Formula; Space group; Functional; Result
CdZn3Te3Se; Pmm2; MACE-MPA-0 (machine-learned potential); "shear modulus (Hill average) 18.57 GPa; Young's modulus (Hill average) 48.70 GPa; highest zone-centre vibration of the computed cell 183.5 cm⁻¹; energy of mixing from CdZn3Se4 and CdZn3Te4 in the Pmm2 structure 22.73 meV/atom; Poisson's ratio (Hill average) 0.311; longitudinal speed of sound in a polycrystal 3.558 km/s"
Mg2SeTe; I-42d; DFT-PBEsol; "shear modulus (Hill average) 13.21 GPa; Young's modulus (Hill average) 35.86 GPa; elastic constant C11 52.05 GPa; elastic constant C12 36.83 GPa; elastic constant C13 36.87 GPa"
TiPtCu; P4/nmm; MACE-MPA-0 (machine-learned potential); "shear modulus (Hill average) 50.54 GPa; Young's modulus (Hill average) 137.7 GPa; elastic constant C11 202.2 GPa; elastic constant C12 185.9 GPa; elastic constant C13 106.0 GPa; elastic constant C33 301.1 GPa"
Hf2TiSnC4; P3m1; MACE-MPA-0+D3(BJ) (machine-learned potential); "shear modulus (Hill average) 37.07 GPa; Young's modulus (Hill average) 101.8 GPa; elastic constant C11 236.2 GPa; elastic constant C12 161.1 GPa; elastic constant C13 112.1 GPa; elastic constant C33 116.8 GPa"
Na4GaICl4; C2/m; DFT-PBEsol; "shear modulus (Hill average) 11.55 GPa; Young's modulus (Hill average) 29.67 GPa; highest zone-centre vibration of the computed cell 194.4 cm⁻¹; energy of mixing from Na4GaI5 and Na4GaCl5 in the C2/m structure 24.94 meV/atom; Poisson's ratio (Hill average) 0.285; longitudinal speed of sound in a polycrystal 3.666 km/s"
PbSn4Se5; C2/m; DFT-PBEsol; "shear modulus (Hill average) 31.70 GPa; Young's modulus (Hill average) 79.78 GPa; Poisson's ratio (Hill average) 0.258; longitudinal speed of sound in a polycrystal 3.812 km/s; transverse speed of sound in a polycrystal 2.176 km/s; elastic Debye temperature 240.8 K"
MgGaAlSe3Te; P1; PET-OMAD-S+D3(BJ) (machine-learned potential); "shear modulus (Hill average) 19.56 GPa; Young's modulus (Hill average) 50.10 GPa; Poisson's ratio (Hill average) 0.281; longitudinal speed of sound in a polycrystal 3.751 km/s; transverse speed of sound in a polycrystal 2.071 km/s; elastic Debye temperature 234.2 K"
EuLiSF; P4/nmm; HSE12s; "shear modulus (Hill average) 34.39 GPa; Young's modulus (Hill average) 85.28 GPa; elastic constant C11 117.4 GPa; elastic constant C12 19.44 GPa; elastic constant C13 35.22 GPa; elastic constant C33 79.95 GPa"
IrPt4; I4/m; SevenNet-l3i5 (machine-learned potential); "shear modulus (Hill average) 68.16 GPa; Young's modulus (Hill average) 188.7 GPa; elastic constant C11 349.5 GPa; elastic constant C12 222.9 GPa; elastic constant C13 243.4 GPa; elastic constant C33 330.3 GPa"
Pb3MgSeTe3; Amm2; PET-OMAD-S (machine-learned potential); "shear modulus (Hill average) 18.29 GPa; Young's modulus (Hill average) 46.95 GPa; Poisson's ratio (Hill average) 0.284; longitudinal speed of sound in a polycrystal 2.845 km/s; transverse speed of sound in a polycrystal 1.563 km/s; elastic Debye temperature 165.7 K"
TaTiC2; Pmmn; PET-OMAD-S (machine-learned potential); "shear modulus (Hill average) 166.1 GPa; Young's modulus (Hill average) 412.3 GPa; Poisson's ratio (Hill average) 0.241; longitudinal speed of sound in a polycrystal 6.954 km/s; transverse speed of sound in a polycrystal 4.062 km/s; elastic Debye temperature 614.0 K"
YTi2; R-3m; MACE-MPA-0 (machine-learned potential); "shear modulus (Hill average) 24.73 GPa; Young's modulus (Hill average) 65.96 GPa; elastic constant C11 99.86 GPa; elastic constant C12 57.87 GPa; elastic constant C13 38.01 GPa; elastic constant C33 127.8 GPa"